Computed values

clean W(110) surface, reaction [C2H5O]* + HfI4 → I* + [C2H5O]HfI3 at a full inhibitor layer of ethanol (bound by EtOH → C2H5O* + ½ H2; 6.7 per nm²), 1.48 nm² cell, gas at 10 Pa
functional: transition-state theory on r2SCAN+rVV10
remark: not checked against measurements; a lower path may exist; from a constrained structure, not a true saddle; the top may be a constrained point on the way into the layer; with estimated vibrations
Arrhenius activation energy of the surface reaction starting from the adsorbed state at 250 °C: 1.19 eV
log10(k/s⁻¹) from the adsorbed state at 250 °C: 0.6
log10 of the reverse rate constant in s⁻¹ at 250 °C: -0.9
log10 of the reactive uptake coefficient at 250 °C: -12.4

amorphous HfO2 with 6.7 OH per nm², reaction O-H* + ZrCp(NMe2)3 → O-Zr(C5H5)(NMe2)2* + HNMe2 (ZrCp(NMe2)3 = (cyclopentadienyl)tris(dimethylamido)zirconium) at a full inhibitor layer of aniline (bound by aniline + OH* → C6H6N* + H2O; 4.2 per nm²), 1.19 nm² cell, gas at 10 Pa
functional: transition-state theory on r2SCAN+rVV10
remark: not checked against measurements; a surface atom is drawn up, over an unknown barrier; from a constrained structure, not a true saddle; one patch of a glass that a learned potential made; with estimated vibrations
Arrhenius activation energy of the surface reaction starting from the adsorbed state at 250 °C: 2.11 eV
log10 of the prefactor of the reaction from the adsorbed state in s⁻¹ at 250 °C: 9.7
log10(k/s⁻¹) from the adsorbed state at 250 °C: -10.6
log10 of the reverse rate constant in s⁻¹ at 250 °C: 10.5
log10 of the reactive uptake coefficient at 250 °C: -23.5

amorphous SiO2 with 4.1×10¹⁴ OH/cm², reaction [C2H3O2]* + Mo(MeCp)(CO)2(NO) → [C2H3O2]Mo(MeCp)(CO)(NO)* + CO (Mo(MeCp)(CO)2(NO) = dicarbonyl(methylcyclopentadienyl)(nitrosyl)molybdenum) at a full inhibitor layer of acetic acid (bound by AcOH + OH* → C2H3O2* + H2O; 3.4 per nm²), 1.45 nm² cell, gas at 10 Pa
functional: transition-state theory on optB88-vdW//r2SCAN+rVV10
remark: not checked against measurements; from a constrained structure, not a true saddle; one patch of a glass that a learned potential made; the slab has a lower form; with estimated vibrations
Arrhenius activation energy of the surface reaction starting from the adsorbed state at 250 °C: 1.53 eV
log10(k/s⁻¹) from the adsorbed state at 250 °C: -1.9
log10 of the reverse rate constant in s⁻¹ at 250 °C: 11.6
log10 of the reactive uptake coefficient at 250 °C: -11.6

clean (100) surface of TiN, reaction Mo(CO)6 → Mo(CO)5* + CO* at a full inhibitor layer of iodoethane (bound by EtI → C2H5* + I*; 1.7 per nm²), less one molecule per cell,, 1.78 nm² cell, gas at 10 Pa
functional: transition-state theory on optB88-vdW//r2SCAN+rVV10
remark: not checked against measurements; from a constrained structure, not a true saddle; its electronic state is in doubt; with estimated vibrations
Arrhenius activation energy of the surface reaction starting from the adsorbed state at 250 °C: 0.55 eV
log10(k/s⁻¹) from the adsorbed state at 250 °C: 7.7
log10 of the reverse rate constant in s⁻¹ at 250 °C: 10.4
log10 of the forward rate per site in s⁻¹ at 250 °C, ignoring the reverse reaction: 4.1